{"compound": "MoO6RbTe", "space_group": "P312, no. 149", "system": "uniaxial strain ∥ [0001]: +1%", "method": "DFT-HSE06", "computed band gap [eV]": 0.00}
{"compound": "Al2Cs2SSe3", "space_group": "Pm, no. 6", "method": "DFT-PBEsol", "remark": "doubtful", "hole mass (harmonic mean over directions) [m_e]": 2.292}
{"compound": "scandium indium silicide (Sc3In4Si2)", "space_group": "P-62m, no. 189", "method": "r2SCAN+SOC", "volume [Å³/atom]": 21.1}
{"compound": "Y6Co4NiPd intermetallic", "space_group": "I4/mmm, no. 139", "method": "DFT-HSE06", "volume [Å³/atom]": 20.5}
{"compound": "zirconium ruthenium cobalt phosphide (ZrRuCoP2)", "space_group": "I-4m2, no. 119", "method": "DFT-r2SCAN", "density of states within about 0.2 eV of the Fermi level [states/eV per atom]": 0.396, "Drude plasma energy (mean over directions) [eV]": 4.631, "Drude plasma energy (in the basal plane) [eV]": 3.971, "Drude plasma energy (along c) [eV]": 5.727, "resistivity times mean free path, ρλ (mean over directions) [10⁻¹⁶ Ω m²]": 12.75, "resistivity times mean free path, ρλ (in the basal plane) [10⁻¹⁶ Ω m²]": 16.71}
{"compound": "lithium thioantimonate (Li3SbS4)", "space_group": "P-43m, no. 215", "system": "+1% biaxial strain parallel to (001), zero out-of-plane strain", "method": "DFT-PBEsol", "energy relative to the unstrained cell [meV/atom]": 0.868, "mean in-plane stress, positive in tension [GPa]": 0.640}
{"compound": "K2O8PbSe2", "space_group": "R-3m, no. 166", "method": "DFT-PBEsol", "volume [Å³/atom]": 15.2}
{"compound": "Cd2HfZn3", "space_group": "P4/mmm", "system": "on the lattice of Mg2HfZn3", "method": "DFT-r2SCAN", "mean distance to the nearest neighbour [Å]": 2.818, "mean distance from the Cd site to its 14 nearest neighbours [Å]": 3.008}